FeZnTe2 in P-4m2, (001) biaxial strain, ε = +1.2% | rev-vdW-DF2 | ε⊥ (normal to the (001) plane) -1.056 %
B3Al2Sb5 in I-4m2, (001) biaxial strain, ε = -0.5% | PBE | ε⊥ (normal to the (001) plane) 0.344 %